Calculated properties

the first intermediate in the aqueous cleavage of the Si-N bond of Si(CH3)(OH)2-NHSiH3 (a cluster model of SiCN) by HF with H3O⁺ (3 further explicit waters, etchant at 1 mol/L, its parts already together, associative path; at this point: adduct) was studied in B3LYP-D4/C-PCM, where its distance between the central Si and the leaving N equals 2.030 Å, its new-bond length d(Si–F) equals 1.736 Å and its angle θ between the newly formed bond and the bond to the leaving group (LG) equals 173 degrees.